Computed values

HfS3 (P21/m), temperature: 300, mass of: Hf, mass: 47.9 | Boltzmann equation in r2SCAN+rVV10, with Hf's mass set to 47.9 | average lattice thermal conductivity at 300 K (BTE, r2SCAN) with the atomic mass of one element changed: 12.58 W/(m K) | lattice thermal conductivity along the most conductive direction at 300 K (BTE, r2SCAN, atomic mass of one element changed): 22.75 W/(m K) | minimum over directions of the lattice thermal conductivity κl at 300 K from r2SCAN Boltzmann transport with mass substitution on one element: 2.00 W/(m K) | lattice thermal conductivity anisotropy κ_max/κ_min at 300 K with one element's mass changed (BTE, r2SCAN): 11.36 | r2SCAN BTE isotope-pure κph at T = 300 K, averaged over directions, with one element assigned a different mass: 12.67 W/(m K) | average frequency-normalised phonon broadening at 300 K from Boltzmann transport in r2SCAN with a modified mass for one element: 1.60 %